| Crystal | System | Method | Remark | Absolute HOMO level on the vacuum scale, atom side [eV] | LUMO level, with the atom-side vacuum level as zero [eV] |
|---|---|---|---|---|---|
| one Ni adatom on free-standing monolayer 1H-MoS₂ with two S vacancies, one per face at the closest possible separation, under 4% biaxial tensile strain | landing site, 79 atoms in the sheet supercell | r²SCAN+rVV10 | - | -5.73 | -5.05 |
| one Cu adatom on free-standing monolayer 1H-MoS₂ with two S vacancies, one per face at the closest possible separation, under 2% biaxial tensile strain | landing site, 79 atoms in the sheet supercell | HSE06+rVV10 on r²SCAN+rVV10 geometries | - | -5.77 | -4.69 |
| Y adatom on a free-standing 1T-PtS₂ monolayer containing a single top-layer S vacancy | adsorbed state reached from the upper face, periodic substrate layer of 47 atoms | HSE06+rVV10 on r²SCAN+rVV10 geometries | - | -5.68 | -5.14 |
| one Ag atom on free-standing pristine monolayer 1H-MoS2, at 4% biaxial tension | where it lands, in a periodic sheet of 81 atoms | HSE06+rVV10 on r²SCAN+rVV10 geometries | the spin state depends on the k-mesh | -4.89 | -4.55 |